Formula; Case; Method; Remark; Result
amorphous In-Ga-Zn oxide (In:Ga:Zn = 1:1:2); "O atom (bonded to 1 In and 3 Zn; 2.66 Å from the defect) at interstitial H (charge +1; as a hydroxyl; nearest metals Ga at 2.5 Å, In at 2.7 Å, Zn at 2.7 Å, Zn at 2.7 Å and Zn at 2.9 Å)"; HSE06 on r2SCAN geometries; "such values missed their lab check; a learned potential made the glass"; nuclear quadrupole coupling constant C_Q of ¹⁷O -2.80 MHz
non-crystalline In-Zn oxide of metal composition In:Zn = 2:1; "O atom (bonded to 3 In and 1 Zn; 3.62 Å from the defect) at interstitial H (charge +1; as a hydroxyl; nearest metals In at 2.6 Å, In at 2.7 Å, In at 2.8 Å, In at 2.9 Å and In at 3.0 Å)"; HSE06 on r2SCAN geometries; "such values missed their lab check; a learned potential made the glass"; nuclear quadrupole coupling constant C_Q of ¹⁷O 3.42 MHz
amorphous In-Ga-Zn oxide (In:Ga:Zn = 5:1:6); "O atom (bonded to 1 Ga and 2 Zn; 3.88 Å from the defect) at interstitial H (charge -1; as a hydroxyl; nearest metals Zn at 2.4 Å, In at 2.4 Å, Zn at 2.4 Å, In at 2.5 Å and Zn at 2.9 Å)"; HSE06 on r2SCAN geometries; "such values missed their lab check; a learned potential made the glass; the structure isn't a minimum in HSE06; it may ionize in a larger cell; metals trap two of the electrons, and in HSE06 such forms are almost never as stable as charge +1"; nuclear quadrupole coupling constant C_Q of ¹⁷O 5.74 MHz
amorphous oxide with a metal composition of In:Ga:Zn = 1:4:1; O atom (bonded to 1 In, 2 Ga and 1 Zn at 1.85 to 2.24 Å), pristine structure from quench run 3; LAK on r2SCAN geometries; "such values missed their lab check; a learned potential made the glass"; nuclear quadrupole coupling constant C_Q of ¹⁷O -1.85 MHz
non-crystalline Ga-Zn oxide of metal composition Ga:Zn = 2:1; "O atom (bonded to 2 Ga and 1 Zn; 2.73 Å from the defect) at an O vacancy (charge +2; the missing O was bonded to 2 Ga and 1 Zn; nearest metals Ga at 2.3 Å, Ga at 2.5 Å, Ga at 2.6 Å, Zn at 3.1 Å and Ga at 3.4 Å)"; HSE06 on r2SCAN geometries; "such values missed their lab check; a learned potential made the glass"; nuclear quadrupole coupling constant C_Q of ¹⁷O 6.18 MHz
amorphous In-Zn oxide (In:Zn = 1:5); "O atom (of a hydroxyl; neighbours Zn at 1.93 Å (which has 4 O), Zn at 1.97 Å (4 O); H at 0.982 Å; 0.98 Å from the defect) at interstitial H (charge +1; as a hydroxyl; nearest metals Zn at 2.4 Å, Zn at 2.6 Å, Zn at 2.6 Å, Zn at 2.8 Å and Zn at 2.9 Å)"; HSE06 on r2SCAN geometries; "such values missed their lab check; a learned potential made the glass; includes a lasting rearrangement of the glass; the sign means little, as η is near 1"; "nuclear quadrupole coupling constant C_Q of ¹⁷O 5.86 MHz; electric field gradient asymmetry parameter 0.88"
amorphous In-Ga-Zn oxide (In:Ga:Zn = 1:1:4); "O atom (bonded to 1 Ga and 3 Zn; 2.54 Å from the defect) at interstitial H (charge -1; as H on metal; nearest metals Zn at 1.6 Å, Zn at 1.8 Å, Zn at 2.7 Å, Zn at 3.0 Å and Ga at 3.1 Å)"; LAK on r2SCAN geometries; "such values missed their lab check; a learned potential made the glass; usually not the lowest form at this charge"; nuclear quadrupole coupling constant C_Q of ¹⁷O -2.69 MHz
non-crystalline Ga-Zn oxide of metal composition Ga:Zn = 1:5; "O atom (neighbours Ga at 1.80 Å (which has 4 O), Ga at 1.83 Å (4 O), Zn at 2.14 Å (3 O); 3.13 Å from the defect) at interstitial H (charge -1; as H on metal; nearest metals Zn at 1.6 Å, Zn at 1.8 Å, Zn at 3.1 Å, Zn at 3.2 Å and Ga at 3.3 Å)"; r²SCAN; "such values missed their lab check; a learned potential made the glass; usually not the lowest form at this charge"; "nuclear quadrupole coupling constant C_Q of ¹⁷O -4.63 MHz; electric field gradient asymmetry parameter 0.68"